Calculated properties

Task: estimate the TASK result for near-interface oxygen vacancy in a-Al2O3/a-SiO2 (a-Al2O3 side, 0.6 Å from interface 1, local coordination 1 Al + 1 Si) (remark: one site in one model; a metastable level in HSE06; a lower structure may be missing; the same calculation in HSE06 missed its lab check).
Answer: transition level above valence band of amorphous Al2O3 (+2/+1) 2.38 eV

Q: What does hybrid DFT (HSE06) give for a Ga dangling bond (backed by two As and one O) near the interface of Al2O3 on Ga-terminated GaAs(001) (0.7 Å into the GaAs from interface 1, the upper cation-terminated (001) face of GaAs against Al2O3) (remark: one site in one model; a metastable level; this method failed its lab check on Si and SiC)?
A: The transition level above valence band of amorphous Al2O3 (0/-1) is 3.88 eV and the transition level below conduction band of amorphous Al2O3 (0/-1) is 1.56 eV.

Q: What does hybrid DFT (HSE06) give for an As vacancy near where Al2O3 meets the cation-terminated (001) face of In0.5Ga0.5As (in In0.5Ga0.5As, 1.9 Å from Al2O3/In0.5Ga0.5As interface 2, lower cation-terminated In0.5Ga0.5As(001) face, site coordinated by 2 Ga and 2 In) (remark: one site in one model; one charge is only metastable; includes a wider rearrangement of the stack; this method missed its lab check)?
A: The transition level above valence band of amorphous Al2O3 (+1/-1) is 2.66 eV, the transition level below conduction band of amorphous Al2O3 (+1/-1) is 2.78 eV, the transition level above valence band of In0.5Ga0.5As (0/-1) is 0.65 eV, the transition level below conduction band of In0.5Ga0.5As (0/-1) is -0.14 eV, the transition level above valence band of amorphous Al2O3 (0/-1) is 2.57 eV and the transition level below conduction band of amorphous Al2O3 (0/-1) is 2.86 eV.

Task: estimate the hybrid DFT (HSE06) result for near-interface oxygen vacancy in a-Al2O3/a-InGaZnO4 (a-InGaZnO4 side, 6.4 Å from interface 1, local coordination 2 In + 2 Zn) (remark: one site in one model; one charge is only metastable; the glass itself may hold the carrier; the defect moves or rebonds away from this site; not converged with the cell's size; a lower structure may be missing; this method missed its lab check).
Answer: transition level above valence band of amorphous Al2O3 (+2/0) 2.52 eV and transition level below conduction band of amorphous Al2O3 (+2/0) 2.92 eV